compound  space group  system  theory  result
1T'-tungsten(IV) telluride  P21/m  sheet, 4 layers  r2SCAN+D3(BJ)  avg. NN distance rNN 2.742 Å; z_max − z_min of the atomic positions 25.62 Å; average interlayer distance d 7.157 Å
Ta3MoS7Se  R3m  neutral S vacancy (VS) (site 4 of 7), 36-atom cell, from the pure elements  rVV10  formation energy 2.83 eV